| compound | symmetry | theory | incompressibility [GPa] |
|---|---|---|---|
| BiGaGe7O18 | P-1 | r2SCAN | 227 |
| cubic ZrH3 | Pm-3n | r2SCAN | 147 |